Crystal, Symmetry, System, Theory, Remark, Result
Si(100)-(2×1):H with one H on each dimer atom, -, "etch step Cl2(g) → Cl (held as an anion, near the surface but with no covalent bond to it) + Cl (on its neighbour Si), with the surface's Si-Si parted (the first reaction of Cl2 near the Si-Si back bond of (*Si)2(*SiH)SiCl), surface unit cell of 1.18 nm²", r2SCAN+rVV10, a structure isn't fully relaxed, difference in zero-point energy between the transition state and the adsorbed state (TS minus adsorbed) -0.02 eV; ZPE correction to ETS (referenced to separated reactants) -0.01 eV; zero-point energy correction to the pre-reaction adsorption energy 0.01 eV; ZPE(product) − ZPE(separated reactants) 0.01 eV
amorphous InGaZnO_x (In/Ga/Zn molar ratio 1/4/1), -, "O atom (bonded to 2 In, 1 Ga and 1 Zn; 2.73 Å from the defect) at an O vacancy holding one H (charge -1; as H on metal; the missing O was bonded to 1 In, 2 Ga and 1 Zn; nearest metals Zn at 2.1 Å, In at 2.2 Å, Ga at 2.2 Å, Ga at 2.8 Å and Zn at 3.1 Å)", LAK on r2SCAN geometries, "such values missed their lab check; a learned potential made the glass; it may ionize in a larger cell; metals trap two of the electrons, and in HSE06 such forms are almost never as stable as charge +1", ¹⁷O QCC (C_Q) -1.87 MHz
one Ne atom interacting with a free-standing 1H-WSe₂ monolayer containing one V_Se on its top face, -, -, HSE06-D3(BJ) on r2SCAN+rVV10 geometries, r2SCAN+rVV10 missed its lab check on the few such cases measured, "physisorption energy on the upper side, negative if bound -0.058 eV"
O impurity at the bcc W Σ5 (310)[001] symmetric tilt GB, -, "interstitial segregant, 6.3 atoms/nm² of boundary", LAK + Landauer transport, the same calculation in r2SCAN missed its lab check on pure metals' clean boundaries; the solute changed the boundary's structure; may not be converged, segregation-induced change in GB specific resistance 1.16 fΩ m²; specific resistance 2.45 fΩ m²; R̄ 65.2 %; Landauer conductance per unit area 0.2665 ×10¹⁵ S/m²
single Rh atom adsorbed on a two-monolayer pseudomorphic Rh film on Cu(111), -, -, transition-state theory on PBEsol, "not checked against measurements; a lower route may have been missed; the adatom is partly embedded, or the surface buckles under it; the added element's arrangement is assumed; the prefactor is assumed, and may be tenfold off", "kex per path, adatom ↔ surface atom (T = 25 °C) 0.0043 s⁻¹; kex per path, adatom ↔ surface atom (T = 100 °C) 6.0 s⁻¹; kex per path, adatom ↔ surface atom (T = 250 °C) 25000 s⁻¹; kex per path, adatom ↔ surface atom (T = 400 °C) 2.7e+06 s⁻¹"
BAs, F-43m, "in biaxial tension in (100), equal strains in the plane, free along its normal", HSE06 on r2SCAN geometries, on a coarse k-mesh that may miss the band edges, band-gap energy at the highest point of the r2SCAN stress–strain curve 0.00 eV
gas-phase dissociation PH2(hmds) → PH(hmds) + H, -, hmds: bis(trimethylsilyl)amido, PBE0-D3(BJ)//ωB97X-D3(BJ), not checked against measurements, bond cleavage energy at 0 K 3.03 eV
"amorphous Si2N2O with 1.7 NH2, 3.4 OH and 3.4 NH per nm²", -, "etch step (*N)(*O)2Si(NH2) + HF(g) + HF(g) → (*N)(*O)SiF(NH2) + *OH + HF(g) (HF breaking the Si-O back bond, with a second HF as the proton's relay), at the Si that starts bonded to O at 1.63, O at 1.64, N at 1.71 and N at 1.72 Å, whose 1.63 Å bond breaks, 1.18 nm² cell", r2SCAN+rVV10, "this method missed its lab check on barriers; a better way to the gas may need less; a higher saddle may lie on the way; its edge-sharing tetrahedra may be unusually reactive; one patch of a glass that a learned potential made; one site of one small amorphous model; the surface is metastable, as it has a lower form", "overall energy barrier (largest increase from any state to a subsequent one, including desorption) 1.40 eV"